First-principles data

Within HSE06 hybrid DFT, Li<sub>2</sub>MgBr<sub>4</sub>(110) (Cmmm, No. 65) (terminated by a half layer of Li, with 2 Br beneath, from the bulk band edges) is found to have an ionisation energy of 6.89 eV.

brownmillerite-type Ca<sub>2</sub>MnFeO<sub>5</sub>(001) (terminated by 2 O, with O beneath, from the bulk band edges) was studied in HSE06 hybrid DFT, where its ionisation energy equals 6.41 eV.

Within r2SCAN meta-GGA, LaPtGa<sub>2</sub>Ge(001) (I4mm, No. 107) (terminated by a half layer of La, with Ge beneath and, on the other side, terminated by a half layer of La, with Pt beneath) is found to have a mean specific surface energy of 1.46 J/m² and a tensile surface stress averaged over both faces and all in-plane directions of 1.2 N/m.

Antisite Se on the W sublattice in 3R-tungsten diselenide was studied in DD-RSH-CAM, where its (+/0) CTL above the VBM equals 0.10 eV, its (+/0) CTL below the CBM equals 1.45 eV, its (0/−) CTL above the VBM equals 0.80 eV, its (0/−) CTL below the CBM equals 0.74 eV, its (−/2−) CTL above the VBM equals 1.39 eV and its (−/2−) CTL below the CBM equals 0.16 eV.

A Mo atom occupying a vanadium lattice site in gallium vanadate (C2/m, No. 12) was studied in r2SCAN with HSE06 band edges (remark: further charges may be stable), where its unpaired electron number in the q = +1 state equals 0.00 and its unpaired electron number in the q = 0 state equals 1.

Within HSE06 hybrid DFT, the (111) surface of Sr3Sn2O7 (Cmcm) (ending in half a plane of Sr over O, from the bulk band edges) is found to have an ionisation energy of 5.39 eV.

Within r2SCAN+U, YCrTeO<sub>6</sub>(0001) (P-31c, No. 163) (terminated by a half layer of Y, with 3 O beneath) is found to have a specific surface energy of 1.51 J/m².

A dilute Sn solute in Hf5TaC6 (C2/m) was studied in r2SCAN meta-GGA (remark: it replaces Ta; with a chemical potential of -1.74 eV for the replaced atom), where its solution energy E<sub>sol</sub> (elemental solute reference) equals 3.95 eV.

A carbon divacancy in 3C-silicon carbide was studied in r2SCAN meta-GGA, where its (4+/3+) CTL above the VBM equals 0.01 eV, its (3+/2+) CTL above the VBM equals 0.20 eV, its (2+/+) CTL above the VBM equals 0.97 eV and its (+/0) CTL above the VBM equals 1.43 eV.

Within r2SCAN meta-GGA, a W monovacancy in 2H-tungsten disulfide (P6<sub>3</sub>/mmc, No. 194) is found to have a (0/−) CTL above the VBM of 0.10 eV and a (−/2−) CTL above the VBM of 0.62 eV.

A neutral Ni vacancy in La3Ni2Pt2Ge4 (Immm) (Ni-rich) was studied in r2SCAN meta-GGA, where its formation energy without structural relaxation equals 1.00 eV and its change in net magnetic moment equals 0.0 Bohr magnetons.

CaMgAg(001) (Pnma, No. 62) (Mg-terminated, with Ag beneath) was studied in r2SCAN meta-GGA, where its out-of-plane displacement of outer magnesium atoms (positive away from the slab centre) equals -0.10 Å.

Within r2SCAN with HSE06 band edges, Cu on Mg's site in MgS (F-43m) (in the growth that favours it most) is found to have a defect formation energy with E<sub>F</sub> halfway between the VBM and CBM of 0.78 eV.

Within r2SCAN meta-GGA, Ag2F5 (P-1) is found to have a distance between the nearest silver and fluorine atoms of 1.91 Å.

ScCu<sub>2</sub>Si<sub>2</sub>(101) (I4/mmm, No. 139) (terminated by a half layer of Sc, with Cu beneath) was studied in r2SCAN meta-GGA, where its specific surface energy equals 1.67 J/m².

Antisite Ga on the Zn sublattice in zinc thiogallate (P-42m, No. 111) (under the most favorable growth conditions for the defect) was studied in r2SCAN with HSE06 band edges (remark: further charges may be stable), where its formation energy at the VBM for charge state +1 equals -1.84 eV and its formation energy at the VBM for charge state -1 equals 4.42 eV.